r2SCAN predicts that Ir substituting for Pt in Zr2PtSi2 (space group P4/mbm) (1 in 6) has an a-axis length of 6.347 angstrom, a c lattice constant of 4.167 angstrom, an average nearest-neighbor distance at the 4-coordinate dopant site of 2.453 angstrom and a relative change in volume per atom of -0.179 %.
r2SCAN gives a (010)-oriented surface of Cs1 F3 Na2 (space group Immm) (11.4 Å thick film) an ionisation energy of 6.35 eV.
r2SCAN+D3(BJ) predicts that a neutral H interstitial in Hf2S3Se (space group P21/m) (24-atom cell, from the pure elements) has a formation enthalpy of 0.97 eV.
LDA gives Cu2 Hf5 Mo1 (space group Fmmm) an average DOS within approximately ±0.4 eV of the Fermi level of 0.997 states/eV per atom.
PET-OMat-S (machine-learned potential) predicts that Pb4Hf2Ti2SeO11 (space group P1) (close pair) has a defect–defect interaction energy (negative if attractive) of -1.068 eV.
LDA gives Nb1 Se4 Zr1 (space group P2/m) a theoretical bandgap energy of 0.00 eV.
LDA gives a (010)-cut slab of Ge1 In5 (approx. thickness 8 Å, Al instead of the outermost In) a WF of 4.33 eV.
PET-OMAD-S (machine-learned potential) gives a (100)-oriented surface of Pt4 Ru5 (space group I4/mmm) (8.1 Å thick film) a γ_surf of 2.82 J m-2.